Simulation summary

Calculations on RbCO₂N₅ (Cc) with r²SCAN yield a 44 component of the elastic stiffness tensor in Voigt notation of 13.8 GPa, a 55 component of the elastic stiffness tensor in Voigt notation of 9.8 GPa, a 66 component of the elastic stiffness tensor in Voigt notation of 7.1 GPa, a 15 component of the elastic stiffness tensor in Voigt notation of 1.2 GPa, a 25 component of the elastic stiffness tensor in Voigt notation of 4.2 GPa and a 35 component of the elastic stiffness tensor in Voigt notation of 0.1 GPa.

With r²SCAN+rVV10, we obtain for AuCuTe₄ (P2/c) a 44 component of the elastic stiffness tensor in Voigt notation of 32.7 GPa, a 55 component of the elastic stiffness tensor in Voigt notation of 24.9 GPa, a 66 component of the elastic stiffness tensor in Voigt notation of 22.6 GPa, a 15 component of the elastic stiffness tensor in Voigt notation of 1.0 GPa, a 25 component of the elastic stiffness tensor in Voigt notation of -0.4 GPa and a 35 component of the elastic stiffness tensor in Voigt notation of -2.9 GPa.